- La2O2Se (P-3m1), (01-11) surface: HSE06, as a correction to r2SCAN+rVV10 ionisation potential at the HSE06 level 5.22 eV, HSE06 electron affinity 1.83 eV
- rhombohedral KDyTe2 (R-3m, #166), (10-14) face: HSE06, as a correction to r2SCAN+rVV10 (remark: 4f levels left out) ionisation potential at the HSE06 level 4.78 eV, HSE06 electron affinity 3.03 eV
- HgZn2Te3 (Imm2), (100) surface: HSE06, as a correction to r2SCAN+rVV10 ionisation potential at the HSE06 level 5.42 eV, hybrid-functional (HSE06) electron affinity at the most stable facet 3.91 eV
- Tl<sub>3</sub>TaSe<sub>2</sub>S<sub>2</sub> (110) surface (P-42<sub>1</sub>m, #113), against: GaAs: HSE06, as a correction to r2SCAN+rVV10 (remark: the crystal distorts in a learned potential) ionisation potential at the HSE06 level 5.73 eV, HSE06 electron affinity 2.75 eV
- HfGeTe<sub>4</sub> (010) surface (Cmc2<sub>1</sub>, #36): HSE06, as a correction to r2SCAN+rVV10 ionisation potential at the HSE06 level 4.66 eV, hybrid-functional (HSE06) electron affinity at the most stable facet 4.06 eV
- Bi<sub>2</sub>In<sub>4</sub>S<sub>9</sub> (101) surface (P2<sub>1</sub>/m, #11): HSE06, as a correction to r2SCAN+rVV10 ionisation potential at the HSE06 level 5.64 eV, hybrid-functional (HSE06) electron affinity at the most stable facet 3.11 eV
- ZnSe (P63mc), (11-20) surface: HSE06, as a correction to r2SCAN+rVV10 ionisation potential at the HSE06 level 6.29 eV, hybrid-functional (HSE06) electron affinity at the most stable facet 3.80 eV; vs expt.: ZnSe (F-43m): ionisation energy 6.7 eV (approximate); ZnSe (cubic, F-43m): electron affinity 4.09 eV
- CdCN2 (R-3m), (01-12) surface: HSE06, as a correction to r2SCAN+rVV10 ionisation potential at the HSE06 level 5.71 eV, hybrid-functional (HSE06) electron affinity at the most stable facet 2.03 eV
- trirutile Bi<sub>2</sub>MgO<sub>6</sub> (110) surface: HSE06, as a correction to r2SCAN+U+rVV10 (remark: about 1.5 eV less on a face of like energy; a learned potential puts a cut that couldn't be used 0.08 J/m² lower) ionisation potential at the HSE06 level 8.91 eV, hybrid-functional (HSE06) electron affinity at the most stable facet 7.82 eV
- MnAs<sub>2</sub>O<sub>6</sub> (10-11) surface (P-31m, #162): HSE06, as a correction to r2SCAN+rVV10 (remark: about 1.6 eV less on a face of like energy) ionisation potential at the HSE06 level 7.82 eV, hybrid-functional (HSE06) electron affinity at the most stable facet 4.21 eV
- zircon-type ScAsO4 (I41/amd), (100) surface: HSE06, as a correction to r2SCAN+rVV10 ionisation potential at the HSE06 level 9.25 eV, HSE06 electron affinity 3.23 eV
- CuInTe2 (I-42d), (110) surface, atoms: as cut, against: water: HSE06, as a correction to r2SCAN+rVV10 ionisation potential at the HSE06 level 4.90 eV, HSE06 electron affinity 3.88 eV
- As<sub>2</sub>S<sub>3</sub> (001) surface (P-1, #2): HSE06, as a correction to r2SCAN+rVV10 ionisation potential at the HSE06 level 5.84 eV, hybrid-functional (HSE06) electron affinity at the most stable facet 3.35 eV
- β-NaGaO<sub>2</sub> (120) surface: HSE06, as a correction to r2SCAN+rVV10 ionisation potential at the HSE06 level 7.42 eV, HSE06 electron affinity 2.73 eV
- Tl<sub>2</sub>PbBe<sub>2</sub>F<sub>8</sub> (0001) surface (R-3m, #166): HSE06, as a correction to r2SCAN+rVV10 (remark: the crystal distorts in a learned potential) ionisation potential at the HSE06 level 6.88 eV, HSE06 electron affinity 1.22 eV
- rhombohedral BaSnF6 (barium hexafluorostannate) (R-3), (11-20)-oriented surface: HSE06, as a correction to r2SCAN+rVV10 ionisation potential at the HSE06 level 11.11 eV, hybrid-functional (HSE06) electron affinity at the most stable facet 3.24 eV
- Mg<sub>2</sub>ZnS<sub>3</sub> (010) surface (Cc, #9): HSE06, as a correction to r2SCAN+rVV10 ionisation potential at the HSE06 level 7.07 eV, HSE06 electron affinity 2.91 eV
- B3 MgTe (110) surface, atoms: as cut, against: water: HSE06, as a correction to r2SCAN+rVV10 ionisation potential at the HSE06 level 5.50 eV, HSE06 electron affinity 2.17 eV
- HoBr<sub>2</sub>F (0001) surface (P6<sub>3</sub>/mmc, #194): HSE06, as a correction to r2SCAN+rVV10 (remark: 4f levels left out) ionisation potential at the HSE06 level 7.98 eV, hybrid-functional (HSE06) electron affinity at the most stable facet 3.03 eV
- Li3VO4 (Pmn21), (010) surface, atoms: as cut: HSE06, as a correction to r2SCAN+rVV10 ionisation potential at the HSE06 level 6.99 eV, HSE06 electron affinity 1.25 eV
- KTaOCl<sub>4</sub> (100) surface (C2, #5): HSE06, as a correction to r2SCAN+rVV10 ionisation potential at the HSE06 level 8.88 eV, hybrid-functional (HSE06) electron affinity at the most stable facet 4.62 eV
- Ba<sub>2</sub>CaTi<sub>3</sub>O<sub>9</sub> (001) surface (P4/mmm, #123): HSE06, as a correction to r2SCAN+rVV10 (remark: from the mean of two faces 3.3 eV apart; about 1.8 eV more on a face of like energy; the crystal distorts in a learned potential) ionisation potential at the HSE06 level 5.19 eV, HSE06 electron affinity 1.93 eV
- Sr<sub>3</sub>Be<sub>2</sub>O<sub>5</sub> (10-2) surface (P2<sub>1</sub>/c, #14): HSE06, as a correction to r2SCAN+rVV10 ionisation potential at the HSE06 level 5.49 eV, hybrid-functional (HSE06) electron affinity at the most stable facet -0.03 eV
- Gd<sub>2</sub>HgO<sub>4</sub> (010) surface (C2/m, #12), atoms: as cut: HSE06, as a correction to r2SCAN+rVV10 ionisation potential at the HSE06 level 5.46 eV, HSE06 electron affinity 1.75 eV
- chalcopyrite CuGaTe2 (I-42d), (102) surface: HSE06, as a correction to r2SCAN ionisation potential at the HSE06 level 5.13 eV, HSE06 electron affinity 3.81 eV
- NaTbZnSe<sub>3</sub> (010) surface (Cmcm, #63): HSE06, as a correction to r2SCAN+rVV10 (remark: 4f levels left out) ionisation potential at the HSE06 level 4.97 eV, hybrid-functional (HSE06) electron affinity at the most stable facet 2.07 eV
- Sr<sub>3</sub>Ga<sub>2</sub>O<sub>6</sub> (001) surface (I4/mmm, #139): HSE06, as a correction to r2SCAN+rVV10 ionisation potential at the HSE06 level 5.08 eV, hybrid-functional (HSE06) electron affinity at the most stable facet 2.18 eV
- CsTbS<sub>2</sub> (10-10) surface (P6<sub>3</sub>/mmc, #194), against: GaAs: HSE06, as a correction to r2SCAN+rVV10 (remark: 4f levels left out) ionisation potential at the HSE06 level 4.65 eV, HSE06 electron affinity 1.59 eV
- columbite CaNb<sub>2</sub>O<sub>6</sub> (010) surface: HSE06, as a correction to r2SCAN+rVV10 (remark: about 0.6 eV less on a face of like energy) ionisation potential at the HSE06 level 8.67 eV, HSE06 electron affinity 3.37 eV
- inverse trirutile Cr2WO6 (P42/mnm), (110) surface: HSE06, as a correction to r2SCAN+rVV10 ionisation potential at the HSE06 level 7.94 eV, hybrid-functional (HSE06) electron affinity at the most stable facet 5.14 eV
- BeO (100) surface (P4<sub>2</sub>/mnm, #136): HSE06, as a correction to r2SCAN+rVV10 ionisation potential at the HSE06 level 8.25 eV, hybrid-functional (HSE06) electron affinity at the most stable facet -0.87 eV; vs expt.: BeO (P63mc): electron affinity 1.5 eV
- KMgSb (001) surface (P4/nmm, #129): HSE06, as a correction to r2SCAN+rVV10 ionisation potential at the HSE06 level 2.53 eV, HSE06 electron affinity 0.63 eV